Computed values

Within r2SCAN ΔSCF on r2SCAN+rVV10 geometries, a surface Ru atom (bonded to H, 6 Al and 4 Ru; level with the adsorbate-free surface's top heavy atom) beside reacted HCOOH (split into CHO2 (on Al and Ru) and H (on Ru)) on clean RuAl(110) surface (coverage = 1.00/nm2) (remark: its lab check passed, but had no case like this; other products may be lower) is found to have a Ru 3d5/2 binding energy shift relative to the substrate peak of -0.07 eV, an initial-state contribution to the substrate-referenced ruthenium 3d5/2 binding-energy shift of 0.06 eV and a final-state relaxation term in BE(Ru 3d5/2) − BE(substrate Ru 3d5/2) of -0.13 eV.